[HSE06] YAgS2 (C2/m), (100) surface, 13.0 Å film: surface energy γ = 0.3 J m⁻²
[PBEsol] NbW₄Mo (Amm2), (110) surface, film 7.8 angstroms in thickness: work function Φ = 4.3 eV
[r2SCAN] CoZn₈ (P-62m): average DOS within approximately ±0.4 eV of the Fermi level = 0.332 states/eV per atom, spin polarization near E_F = -30.23 %, maximum local spin moment = 1.383 μ_B
[r²SCAN+rVV10] CaCr₂B₆ (Immm): average DOS within approximately ±0.4 eV of the Fermi level = 0.413 states/eV per atom
[LDA] BaZn₃Ga (I4mm), neutral V_Ba defect, vs. pure elements, 25 atoms/cell (remark: doubtful: it includes the strain energy of another functional's geometry): E_f = 4.0 eV
[r²SCAN+SOC] Ta₂Pd₃ (I4/mmm), (110) surface, film 6.0 angstroms in thickness (remark: doubtful: it includes the strain energy of another functional's geometry): surface energy γ = 2.3 J m⁻²
[MACE-MPA-0 (machine-learned potential)] Hf6AuAs2 (P-62m): cell volume per atom = 20 Å³/atom
[PBEsol] MgTi3O6 (R-3), (11-20) surface, 10.3 Å film: surface energy γ = 1.3 J m⁻²
[LDA] Hf₂Ta₄NbC₇ (I4mm): average DOS within approximately ±0.4 eV of the Fermi level = 0.298 states/eV per atom
[HSE06] RhMnNi2Se8 (C2/m) (remark: not the ground state; doubtful: it includes the strain energy of another functional's geometry): ΔH_mix relative to RhNi₃Se₈ (P-3m1) and RhMn₃Se₈ (P-3m1) = 14.67 meV per atom
[PBEsol+D3] Mg₂Zn₅S₇ (R3m), neutral V_Zn defect (site 1 of 5), vs. pure elements, 42 atoms/cell (remark: doubtful: it includes the strain energy of another functional's geometry): E_f = 4.6 eV
[r2SCAN] IrPdNi₂Si₂ (P4mm): incompressibility = 235 GPa